{"formula": "BaCaGe", "sg": "No. 62", "xc": "Boltzmann equation in r2SCAN", "coherence fraction κC/(κP + κC) at 300 K from r2SCAN BTE calculations [%]": 7.51, "ratio of κL in the most conductive direction to that in the least conductive at 300 K (Boltzmann transport, r²SCAN)": 1.22, "lattice thermal conductivity along the least conductive direction at 300 K (BTE, r2SCAN) [W m-1 K-1]": 1.22, "average phonon linewidth-to-frequency ratio at 300 K from the Boltzmann transport equation with r2SCAN [%]": 2.28, "κl,avg (300 K, phonon BTE, r2SCAN) [W m-1 K-1]": 1.34, "r2SCAN orientationally averaged lattice thermal conductivity κ_lat for 20 nm grains at 300 K [W m-1 K-1]": 0.646}
{"formula": "LaEr2Si4", "sg": "No. 71", "xc": "DFT (r2SCAN)", "electrical resistivity of a square nanowire 8 nm wide at 300 K (r2SCAN, with any SOC correction) [μΩ cm]": 31.7, "electron transport relaxation time τtr at 300 K (Drude model, r2SCAN, incl. any SOC correction) [fs]": 14.4, "Ziman resistivity ρe-ph at T = 77 K (r²SCAN plus SOC correction, if any) [μΩ cm]": 3.89, "unscreened plasma frequency ωp from the r²SCAN functional [eV]": 3.30, "d ln ρe-ph/dT at T = 300 K (r2SCAN, SOC-corrected where applicable) [% per K]": 0.390, "maximum-to-minimum directional resistivity ratio from r2SCAN with any spin-orbit coupling correction": 4.39}
{"formula": "Ag2AlBSe4", "sg": "I-4", "xc": "phonons at Γ and the response to a field (r2SCAN)", "ε_static as supplied to AMSET": 9.4, "effective PO phonon energy ħω_PO [meV]": 24}
{"formula": "Sc4C3", "sg": "No. 220", "xc": "hybrid DFT (HSE06)", "κL along a at 300 K (HSE06, BTE) [W m-1 K-1]": 11.79, "HSE06 phonon thermal conductivity in the b direction at 300 K from Boltzmann transport theory [W m-1 K-1]": 11.79, "lattice thermal conductivity along the c axis at 300 K (BTE, HSE06) [W m-1 K-1]": 11.79, "average lattice thermal conductivity without isotope scattering at 300 K from the Boltzmann transport equation using HSE06 [W m-1 K-1]": 12.48, "four-phonon scattering rate normalized to the total rate for heat-carrying phonons at 300 K (BTE at the HSE06 level) [%]": 11.2, "κph at 300 K along the most thermally conductive direction, from the BTE at the HSE06 level [W m-1 K-1]": 11.79}
{"formula": "MgHg2CdTe4", "sg": "I-42m", "xc": "DFT (r2SCAN)", "mean atomic volume [Å^3/atom]": 35.0}
{"formula": "wurtzite-stannite Cu2CdGeS4", "sg": "Pmn21", "xc": "r2SCAN+rVV10", "magnetic moment per atom [μB/atom]": 0.00}
{"formula": "PtAs", "sg": "No. 164", "xc": "r2SCAN with spin-orbit coupling", "E_inv (r2SCAN, negative for inverted bands) [eV]": -3.46}
{"formula": "CuScS2", "sg": "P3m1", "xc": "DFT (r2SCAN)", "ΔEf [eV per atom]": -1.49}